formula, symmetry, case, theory, remark, result, experimental value
MnPtNi2, "Pmm2, #25", under biaxial strain of +2% in the (001) plane, DFT-PBEsol, -, unit cell dimension a 2.754 angstrom; unit-cell parameter b 4.252 angstrom; cell length c 4.292 angstrom; calculated density 12.14 g/cm³; mean nearest-neighbour (NN) spacing 2.513 angstrom; shortest Mn–neighbor distance in the first coordination shell 2.506 angstrom, -
VNbS4, -, two-dimensional (2D) nanosheet, rSCAN, -, maximum atom-resolved spin moment 1.251 Bohr magnetons, -
ordered In0.5Ga0.5N, "P3m1, #156", under biaxial strain of -1.5% in the (11-20) plane, GFN1-xTB (tight binding), -, strain-induced change in total energy 3.467 meV per atom; half-trace of the in-plane stress tensor (compression negative) -2.495 GPa, -
La2TiScO6, "P4/mmm, #123", -, DFT-PBEsol, -, calculated density 6.209 g/cm³; mean nearest-neighbour (NN) spacing 2.129 angstrom; unit cell dimension a 3.971 angstrom; cell length c 7.914 angstrom; average distance from the Sc site to its 6 nearest neighbors 2.002 angstrom, -
Al6PAs3Sb2, "P3m1, #156", P = 4 GPa, PET-OMat-S (machine-learned potential), -, mean atomic volume 23.8 Å^3/atom, -
PdPtSi2, "P21/m, #11", -, DFT-PBE, -, DOS near EF (about ±0.2 eV) 0.251 states/eV per atom, -
PtCu2Al3, "Fmm2, #42", -, revTPSS, -, DOS near EF (about ±0.2 eV) 0.344 states/eV per atom, -
CdZn2Se3, "P3m1, #156", -, DFT-PBE, without LO-TO splitting, maximum zone-center phonon frequency (no LO-TO splitting) 226 cm⁻¹, -
Li6CuAl, "P-6m2, #187", -, optB88-vdW, -, theoretical bandgap energy 0.00 eV, -
Fe5Co2Ni3, "P2/m, #10", [010] axis strained uniaxially by +2%, DFT-PBEsol, -, unit cell dimension a 6.068 angstrom; unit-cell parameter b 2.531 angstrom; cell length c 7.291 angstrom; calculated density 8.768 g/cm³; mean nearest-neighbour (NN) spacing 2.463 angstrom; shortest Co–neighbor distance in the first coordination shell 2.458 angstrom, -
TaVO5, "I4mm, #107", -, DFT-PBEsol, -, unit cell dimension a 5.094 angstrom; cell length c 9.163 angstrom; calculated density 4.357 g/cm³; mean nearest-neighbour (NN) spacing 1.799 angstrom, -
NaZnHF2, "Pmmm, #47", -, mBJ, -, theoretical smallest valence-to-conduction band gap at the same k-point 7.351 eV, -
ordered Ge0.5Si0.5O2, "P21, #4", under biaxial strain of -3.6% in the (100) plane, DFT-PBE, -, effective mass of electrons 0.56 mₑ, -
rock-salt HfC, -, -, DFT-PBEsol, -, Poisson's ratio from the Hill-averaged bulk and shear moduli 0.197; polycrystalline P-wave velocity 6.293 km/s; polycrystalline transverse sound velocity 3.867 km/s; ΘD (elastic) 551.1 K, "Poisson's ratio 0.18 (cubic), Debye temperature 549 K (calorimetric, per gram-atom basis, average or preferred value, low-temperature heat capacity)"
B3Al3PSb5, "P3m1, #156", -, DFT (LDA), -, DOS near EF (about ±0.4 eV) 0.108 states/eV per atom, -
Hf2NbMoN4, P3m1, +0.8% biaxial strain in the (0001) plane, PET-OMat-S (machine-learned potential), -, strain-induced change in total energy 1.747 meV per atom; half-trace of the in-plane stress tensor (compression negative) 3.060 GPa, -
ordered Si2.5Ge0.5N4, "Cc, #9", under biaxial strain of +2% in the (001) plane, DFT (r2SCAN), -, unit cell dimension a 7.961 angstrom; unit-cell parameter b 13.83 angstrom; cell length c 5.616 angstrom; calculated density 3.491 g/cm³; mean nearest-neighbour (NN) spacing 1.747 angstrom; shortest N–neighbor distance in the first coordination shell 1.724 angstrom, -
HfSe2, -, two-dimensional (2D) nanosheet, HSEsol, -, ionization potential (IP) 6.18 eV, -
Ag2CoCrO4, "C2/m, #12", -, PBE+U, -, maximum atom-resolved spin moment 2.940 Bohr magnetons, -
MoFeGe, Pnma, -, DFT-PBE, -, mean atomic volume 13.6 Å^3/atom, -
Ni3Sn2Bi2, "Cm, #8", -, DFT (r2SCAN), doubtful: it includes the strain energy of another functional's geometry, enthalpy of formation -0.04 eV atom⁻¹, -
HfGeSi2O8, "I-4m2, #119", -, DFT-PBE, -, lowest optical phonon frequency at Γ (imaginary shown as negative) -83.10 cm⁻¹, -
CoPd2NiGe4, "Pm, #6", [001] axis strained uniaxially by +0.75%, DFT (LDA), -, mean atomic volume 14.0 Å^3/atom, -
ordered MgSe0.25Te0.75, "Cm, #8", under biaxial strain of -1.5% in the (001) plane, DFT-PBEsol, -, theoretical smallest valence-to-conduction band gap at the same k-point 2.126 eV, -